Simulation summary

nickel disilicide [I4/mmm, #139] / SevenNet-l3i5 (machine-learned potential) (remark: doubtful: it relaxed to a cell whose proportions differ from the given one's by over 8%) / bulk elastic modulus: 176 GPa
Al3C4Ta2 [P6_3/mmc, #194] / PET-OMAD-S (machine-learned potential) / bulk elastic modulus: 214 GPa
B2 nickel monoaluminide [Pm-3m, #221] / GGA-PBE / bulk elastic modulus: 159 GPa; vs experimental value: bulk modulus 166 GPa
Ag2HgSiTe4 [I-42m, #121] / PET-OMAD-S (machine-learned potential) / bulk elastic modulus: 45 GPa
fcc platinum / r²SCAN / bulk elastic modulus: 273 GPa; vs experimental value: bulk modulus 277 GPa (isothermal)
NbO6SnSr2 [P4/mmm, #123] / SevenNet-0 (machine-learned potential) / bulk elastic modulus: 140 GPa
simple cubic bismuth / r²SCAN / bulk elastic modulus: 52 GPa; vs experimental value: Bi (R-3m): bulk modulus 31 GPa (polycrystal)
AlIn2P3 [I-4m2, #119] / GFN1-xTB (tight binding) / bulk elastic modulus: 70 GPa
As2In3P [Imm2, #44] / PET-OMat-S (machine-learned potential) / bulk elastic modulus: 51 GPa
Ga5ScN6 [R3] / r²SCAN / bulk elastic modulus: 184 GPa
FeH6MgZn [F-43m, #216] / GGA-PBEsol / bulk elastic modulus: 96 GPa
indium monosulfide [C2/m, #12] / PET-MAD-S 1.6+D3(BJ) (machine-learned potential) / bulk elastic modulus: 36 GPa
Al3O6Sc [R-3, #148] / r²SCAN / bulk elastic modulus: 197 GPa
As3GaIn2 [I-4m2, #119] / GGA-PBEsol / bulk elastic modulus: 59 GPa
PtSbSc [F-43m, #216], constrained to the ScNiSb lattice / GGA-PBEsol / bulk elastic modulus: 226 GPa
Ga6N8SiZn [Pm, #6] / MACE-MPA-0+D3(BJ) (machine-learned potential) / bulk elastic modulus: 168 GPa
Ca2O6RuTi [P4/mmm, #123] / DFT-LDA / bulk elastic modulus: 215 GPa
zirconium silicon selenide [P4/nmm, #129], constrained to the ZrSiTe lattice / MACE-MPA-0+D3(BJ) (machine-learned potential) / bulk elastic modulus: 40 GPa; vs experimental value: ZrSiSe (tetragonal P4/nmm): bulk modulus 80 GPa (298 K, Birch-Murnaghan fit, B0' = 16, high-pressure synchrotron XRD)
GaInAlN3 [P3m1] / PET-OMat-S (machine-learned potential) / bulk elastic modulus: 193 GPa
CdSeSnTe [R3m, #160] / MACE-MPA-0 (machine-learned potential) / bulk elastic modulus: 39 GPa
Co3Fe [C2/m, #12] / MEAM (force field) / bulk elastic modulus: 208 GPa
As4Fe4KRb [Cmmm, #65] / SevenNet-l3i5 (machine-learned potential) / bulk elastic modulus: 48 GPa
TiIrSi2 [P4/mmm] / MACE-MPA-0 (machine-learned potential) (remark: doubtful: it relaxed to a cell whose proportions differ from the given one's by over 8%) / bulk elastic modulus: 235 GPa
O4TiW [Cmmm, #65] / GGA-PBE / bulk elastic modulus: 234 GPa